1. adjacent substitutional cobalt (on the tungsten site) and oxygen (on the selenium site) in free-standing monolayer 2H-WSe2: HSE06 (remark: such sites, shapes and spins missed their lab check) O–W bond length to the nearest neighbor (q = -2) 2.00 angstrom, Bader charge of O for the defect in charge state -2 -1.16 e